Simulation summary

Q: What does PET-OMat-S (machine-learned potential) give for trigonal CdSnSeTe (P3m1, no. 156)?
A: The compression modulus is 27 GPa.

Q: What does vdW-DF-C09 give for tetragonal IrCo2Ga3 (P4/mmm, no. 123)?
A: The calculated energy band gap is 0.00 eV.

Q: What does PBEsol give for rhombohedral Pd3Ni4 (R-3m, no. 166) (treated as non-magnetic)?
A: The V/N is 12.3 Å3/atom.

Q: What does PBE give for tetragonal InGaAl2P4 (P-4m2, no. 115)?
A: The static k value is 11.9.

Q: What does PBE give for CuCo3 (P-6m2)?
A: The DOS within ~0.2 eV of EF is 1.032 states/eV per atom, the average Fermi velocity is 2.746 10⁵ m/s, the spin polarisation in the vicinity of the Fermi level is -67.75 % and the largest local spin magnetic moment μ_spin is 1.610 μB.

Task: estimate the r²SCAN result for ThAu2 (P6/mmm) (at 4.5 GPa) (remark: without LO-TO splitting).
Answer: highest optical phonon frequency at Γ 152 cm-1

Q: What does PBE+U give for CoTlCrO4 (Imma)?
A: The largest local spin magnetic moment μ_spin is 2.940 μB.

Task: estimate the PBEsol result for tetragonal InLiS (P4/mmm, no. 123).
Answer: ΔEf -0.58 eV/atom

Q: What does PBEsol give for orthorhombic NiPdGe2 (Pmn2_1, no. 31)?
A: The DOS within ~0.2 eV of EF is 0.273 states/eV per atom.

Q: What does PBE give for monoclinic CaTiCd4Sb4 (P2/m, no. 10) (under uniaxial strain of -2.4% in the [010] direction)?
A: The DOS within ~0.2 eV of EF is 0.369 states/eV per atom, the spin polarisation in the vicinity of the Fermi level is 81.73 % and the largest local spin magnetic moment μ_spin is 1.868 μB.

Task: estimate the PBEsol result for triclinic LaB2O4Cl (P-1, no. 2) (at a pressure of 12 GPa) (remark: doubtful).
Answer: harmonic mean of the directional hole effective masses 2.129 m_0

Task: estimate the PBE result for rock-salt RbBr (under biaxial strain of +1% in the (001) plane).
Answer: calculated direct band gap 4.322 eV
When unstrained RbBr (NaCl structure, Fm-3m) is measured, the band gap is 7.2 eV.

Q: What does PET-OMat-S (machine-learned potential) give for Ti4MoN5 (R-3m) (+2% biaxial strain in the (0001) plane)?
A: The V/N is 9.9 Å3/atom.

Task: estimate the LAK result for a two-dimensional (2D) nanosheet of BiSbTa2O4S4 (remark: doubtful).
Answer: harmonic mean of the directional hole effective masses 0.417 m_0

Q: What does GFN1-xTB (tight binding) give for orthorhombic GaB5As6 (Pmm2, no. 25)?
A: The V/N is 14.6 Å3/atom.

Q: What does WC give for chalcopyrite CuInS2?
A: The calculated energy band gap is 0.16 eV.
Measurements on CuInS2 (I-42d) find a band gap of 1.53 eV (chalcopyrite, 300 K).

Task: estimate the LDA result for rhombohedral Mg5ZnS6 (R3, no. 146).
Answer: ΔEf -1.41 eV/atom

Q: What does LDA give for CuAu-ordered Ga2AsSb (P-4m2, no. 115) (under uniaxial strain of +1.5% in the [001] direction)?
A: The strain energy per atom is 1.204 meV atom⁻¹ and the uniaxial normal stress (compression negative) is 1.080 GPa.

Task: estimate the LAK result for InAlAsSb (Pm) (on the lattice of GaAlAsSb).
Answer: calculated direct band gap 0.793 eV

Q: What does r²SCAN give for orthorhombic Pb3SnTi2O9 (Cmm2, no. 35) (remark: doubtful: it includes the strain energy of another functional's geometry)?
A: The ΔEf is -2.26 eV/atom.

Task: estimate the r²SCAN result for rhombohedral In2GaAl2P5 (R3m, no. 160) (under uniaxial strain of +3.6% in the [1-100] direction).
Answer: strain energy per atom 10.33 meV atom⁻¹ and uniaxial normal stress (compression negative) 4.108 GPa

Q: What does LDA give for WMoSTe3 (Imm2) (-1% biaxial strain in the (010) plane)?
A: The calculated energy band gap is 0.46 eV.

Task: estimate the PBE+U result for tetragonal Lu4Mn3O10 (I4/mmm, no. 139).
Answer: V/N 11.9 Å3/atom

Task: estimate the LDA result for Fe3RhN (Pm-3m) (+1.6% biaxial strain in the (111) plane).
Answer: V/N 10.4 Å3/atom

Q: What does PBEsol give for monoclinic MgZnO2 (C2/m, no. 12) (under uniaxial strain of -2.4% in the [100] direction)?
A: The average electron effective mass is 0.28 m_0.

Q: What does HSE06@PBE give for orthorhombic BaO2 (Pnma, no. 62) (at a pressure of 3 GPa)?
A: The calculated energy band gap is 5.33 eV.

Q: What does rev-vdW-DF2 give for trigonal W2S3Te (P3m1, no. 156) (under uniaxial strain of -0.5% in the [1-100] direction)?
A: The V/N is 19.5 Å3/atom.

Task: estimate the SCAN result for hexagonal NbW2CN2 (P-6m2, no. 187) (under biaxial strain of -1.6% in the (0001) plane).
Answer: DOS within ~0.2 eV of EF 0.271 states/eV per atom

Q: What does HSE03 give for Gd2RuMnO6 (Fm-3m)?
A: The magnetization M is 1.73 Bohr magnetons per atom.

Task: estimate the PBE+U result for orthorhombic Ca4Ni6SO16 (Fmm2, no. 42).
Answer: ΔEf -1.75 eV/atom

Task: estimate the PBE result for orthorhombic GeSi3O8 (Cmmm, no. 65) (under uniaxial strain of -0.75% in the [010] direction).
Answer: average electron effective mass 0.40 m_0

Task: estimate the PBEsol result for beta′-MgAg (constrained to the MgMn lattice).
Answer: DOS within ~0.4 eV of EF 0.267 states/eV per atom